Relaxed structures from a DFT study of S on Ge's site next to S on Ge's site in Ge (Fd-3m); at the measured lattice

They can include metastable forms, forms that only their symmetry keeps from distorting, and reference structures, such as a clean host or a free molecule. Many lattices were held, and may come from another functional. Learned potentials proposed many of the starting structures, and made any amorphous part.

A supercell with the defect (62 Ge and 2 S atoms, charge +2), relaxed in r2SCAN:
64
Lattice="-11.3141 0.0001 0 -0.0001 11.3155 0 0 0 -11.3156" pbc="T T T"
Ge -4.914 0.683 -10.625
Ge -10.55 0.777 -10.554
Ge -7.75 3.551 -10.59
Ge -2.051 3.592 -10.554
Ge -10.592 6.393 -10.59
Ge -4.949 6.372 -10.639
Ge -7.771 9.194 -10.64
Ge -2.145 9.229 -10.625
Ge -6.34 2.116 -9.205
Ge -9.187 4.956 -9.19
Ge -3.539 4.963 -9.192
Ge -6.387 7.756 -9.233
Ge -0.712 7.804 -9.206
Ge -9.18 10.605 -9.192
Ge -3.542 10.601 -9.177
Ge -0.674 2.154 -9.149
Ge -7.791 0.71 -7.781
Ge -2.114 0.714 -7.797
Ge -4.944 3.512 -7.768
Ge -7.784 6.359 -7.784
Ge -2.118 6.352 -7.781
Ge -10.631 9.199 -7.768
Ge -4.982 9.161 -7.824
Ge -10.584 3.559 -7.74
Ge -6.379 4.923 -6.384
Ge -3.605 7.723 -6.419
Ge -9.22 7.765 -6.384
Ge -6.42 10.538 -6.419
Ge -9.199 2.121 -6.334
Ge -3.511 2.086 -6.349
Ge -0.707 4.943 -6.334
Ge -0.742 10.632 -6.349
Ge -5.021 0.635 -5.039
Ge -4.978 6.324 -4.965
Ge -2.193 9.122 -5.039
Ge -7.819 9.166 -4.965
Ge -10.631 0.685 -4.908
Ge -7.754 3.512 -4.939
Ge -2.144 3.511 -4.908
Ge -10.631 6.389 -4.939
S -3.728 10.415 -3.755
Ge -6.417 7.727 -3.581
Ge -6.33 2.073 -3.52
Ge -0.649 2.179 -3.464
Ge -9.18 4.963 -3.55
Ge -3.538 4.961 -3.537
Ge -0.755 7.813 -3.52
Ge -9.182 10.605 -3.537
Ge -5.007 9.136 -2.194
Ge -7.788 0.71 -2.12
Ge -4.902 3.502 -2.138
Ge -10.554 3.589 -2.077
Ge -7.791 6.352 -2.108
Ge -2.118 6.355 -2.121
Ge -10.641 9.242 -2.138
S -1.928 0.9 -1.902
Ge -9.152 2.15 -0.693
Ge -6.34 4.926 -0.719
Ge -0.679 4.991 -0.693
Ge -9.217 7.804 -0.719
Ge -3.513 7.804 -0.75
Ge -6.339 10.631 -0.75
Ge -3.464 2.193 -0.618
Ge -0.636 10.68 -0.619

A supercell with the defect (62 Ge and 2 S atoms, charge +2), relaxed in HSE06:
64
Lattice="-11.3141 0.0001 0 -0.0001 11.3155 0 0 0 -11.3156" pbc="T T T"
Ge -4.915 0.684 -10.625
Ge -10.55 0.778 -10.553
Ge -7.753 3.549 -10.591
Ge -2.05 3.592 -10.553
Ge -10.593 6.39 -10.591
Ge -4.949 6.371 -10.638
Ge -7.772 9.195 -10.638
Ge -2.144 9.228 -10.626
Ge -6.34 2.118 -9.206
Ge -9.188 4.955 -9.19
Ge -3.539 4.962 -9.192
Ge -6.385 7.759 -9.233
Ge -0.711 7.803 -9.206
Ge -9.181 10.604 -9.192
Ge -3.54 10.603 -9.18
Ge -0.676 2.152 -9.148
Ge -7.79 0.711 -7.782
Ge -2.116 0.712 -7.793
Ge -4.945 3.512 -7.767
Ge -7.783 6.36 -7.783
Ge -2.117 6.353 -7.782
Ge -10.63 9.198 -7.767
Ge -4.981 9.163 -7.825
Ge -10.586 3.556 -7.74
Ge -6.378 4.925 -6.382
Ge -3.606 7.723 -6.42
Ge -9.218 7.766 -6.382
Ge -6.42 10.537 -6.421
Ge -9.198 2.121 -6.335
Ge -3.512 2.087 -6.348
Ge -0.708 4.944 -6.335
Ge -0.742 10.631 -6.348
Ge -5.019 0.631 -5.036
Ge -4.975 6.322 -4.963
Ge -2.197 9.124 -5.036
Ge -7.821 9.168 -4.963
Ge -10.631 0.687 -4.907
Ge -7.756 3.513 -4.939
Ge -2.141 3.511 -4.907
Ge -10.63 6.387 -4.939
S -3.732 10.412 -3.755
Ge -6.417 7.726 -3.586
Ge -6.33 2.074 -3.522
Ge -0.647 2.181 -3.461
Ge -9.181 4.962 -3.547
Ge -3.537 4.959 -3.536
Ge -0.755 7.813 -3.522
Ge -9.184 10.607 -3.536
Ge -5.009 9.134 -2.197
Ge -7.787 0.709 -2.122
Ge -4.902 3.502 -2.136
Ge -10.553 3.589 -2.071
Ge -7.79 6.353 -2.11
Ge -2.12 6.356 -2.121
Ge -10.641 9.241 -2.136
S -1.924 0.904 -1.903
Ge -3.515 7.804 -0.751
Ge -6.339 10.629 -0.751
Ge -9.15 2.147 -0.695
Ge -6.341 4.928 -0.719
Ge -0.681 4.993 -0.695
Ge -9.214 7.802 -0.719
Ge -3.46 2.19 -0.622
Ge -0.638 10.684 -0.622

A supercell with the defect (62 Ge and 2 S atoms, charge +2), relaxed in PBEsol:
64
Lattice="-11.3141 0.0001 0 -0.0001 11.3155 0 0 0 -11.3156" pbc="T T T"
Ge -4.916 0.686 -10.625
Ge -7.753 3.549 -10.589
Ge -10.593 6.39 -10.589
Ge -4.949 6.37 -10.643
Ge -7.773 9.194 -10.643
Ge -2.142 9.227 -10.625
Ge -10.548 0.785 -10.55
Ge -2.043 3.594 -10.549
Ge -6.341 2.117 -9.204
Ge -9.189 4.954 -9.189
Ge -3.539 4.964 -9.195
Ge -6.387 7.756 -9.24
Ge -0.711 7.802 -9.205
Ge -9.179 10.605 -9.195
Ge -3.54 10.604 -9.181
Ge -0.674 2.155 -9.14
Ge -7.791 0.71 -7.778
Ge -2.117 0.711 -7.793
Ge -4.946 3.513 -7.769
Ge -7.782 6.361 -7.785
Ge -2.118 6.351 -7.778
Ge -10.63 9.198 -7.769
Ge -4.983 9.161 -7.833
Ge -10.584 3.559 -7.733
Ge -6.377 4.925 -6.384
Ge -3.614 7.721 -6.424
Ge -9.218 7.766 -6.384
Ge -6.422 10.53 -6.424
Ge -9.198 2.121 -6.33
Ge -3.514 2.088 -6.348
Ge -0.708 4.945 -6.33
Ge -0.74 10.629 -6.348
Ge -5.023 0.628 -5.042
Ge -4.976 6.319 -4.962
Ge -2.2 9.12 -5.042
Ge -7.824 9.167 -4.962
Ge -10.634 0.687 -4.904
Ge -7.752 3.513 -4.939
Ge -2.141 3.509 -4.904
Ge -10.63 6.391 -4.939
S -3.71 10.433 -3.747
Ge -9.18 4.963 -3.552
Ge -6.419 7.724 -3.587
Ge -6.326 2.072 -3.524
Ge -0.652 2.176 -3.452
Ge -3.537 4.958 -3.535
Ge -0.757 7.816 -3.524
Ge -9.185 10.607 -3.535
Ge -5.004 9.139 -2.206
Ge -7.786 0.708 -2.123
Ge -4.9 3.499 -2.133
Ge -10.551 3.592 -2.071
Ge -7.791 6.352 -2.105
Ge -2.12 6.357 -2.123
Ge -10.644 9.244 -2.134
S -1.947 0.882 -1.91
Ge -3.515 7.807 -0.754
Ge -6.337 10.628 -0.754
Ge -9.147 2.148 -0.696
Ge -6.341 4.924 -0.719
Ge -0.68 4.996 -0.696
Ge -9.219 7.802 -0.719
Ge -3.456 2.195 -0.615
Ge -0.634 10.687 -0.615

A supercell with the defect (62 Ge and 2 S atoms, charge +2), relaxed in RPBE:
64
Lattice="-11.3141 0.0001 0 -0.0001 11.3155 0 0 0 -11.3156" pbc="T T T"
Ge -4.915 0.685 -10.626
Ge -7.751 3.55 -10.589
Ge -10.592 6.392 -10.589
Ge -4.947 6.371 -10.645
Ge -7.772 9.197 -10.645
Ge -2.143 9.228 -10.626
Ge -10.547 0.785 -10.55
Ge -2.043 3.595 -10.549
Ge -6.34 2.115 -9.205
Ge -9.189 4.954 -9.189
Ge -3.541 4.963 -9.194
Ge -6.388 7.755 -9.242
Ge -0.713 7.803 -9.205
Ge -9.179 10.603 -9.194
Ge -3.54 10.603 -9.179
Ge -0.673 2.155 -9.14
Ge -7.791 0.712 -7.779
Ge -2.116 0.712 -7.794
Ge -4.944 3.512 -7.768
Ge -7.782 6.361 -7.785
Ge -2.116 6.352 -7.779
Ge -10.631 9.2 -7.769
Ge -4.983 9.16 -7.834
Ge -10.583 3.56 -7.732
Ge -6.378 4.923 -6.385
Ge -3.614 7.72 -6.424
Ge -9.22 7.765 -6.385
Ge -6.423 10.53 -6.424
Ge -9.198 2.119 -6.328
Ge -3.513 2.087 -6.347
Ge -0.71 4.945 -6.328
Ge -0.741 10.63 -6.347
Ge -5.02 0.629 -5.04
Ge -4.977 6.319 -4.962
Ge -2.2 9.123 -5.041
Ge -7.824 9.167 -4.962
Ge -10.634 0.687 -4.905
Ge -7.751 3.511 -4.937
Ge -2.141 3.508 -4.905
Ge -10.631 6.392 -4.937
S -3.707 10.436 -3.741
Ge -9.179 4.963 -3.553
Ge -6.42 7.723 -3.586
Ge -6.325 2.071 -3.523
Ge -0.653 2.176 -3.453
Ge -3.537 4.958 -3.535
Ge -0.758 7.817 -3.523
Ge -9.184 10.607 -3.535
Ge -5.004 9.14 -2.204
Ge -7.786 0.709 -2.123
Ge -4.899 3.498 -2.135
Ge -10.551 3.592 -2.072
Ge -7.791 6.352 -2.104
Ge -2.12 6.357 -2.123
Ge -10.645 9.244 -2.135
S -1.949 0.879 -1.916
Ge -3.515 7.807 -0.753
Ge -6.336 10.628 -0.753
Ge -9.146 2.149 -0.696
Ge -6.339 4.923 -0.72
Ge -0.68 4.996 -0.696
Ge -9.22 7.804 -0.721
Ge -3.457 2.192 -0.617
Ge -0.636 10.687 -0.617
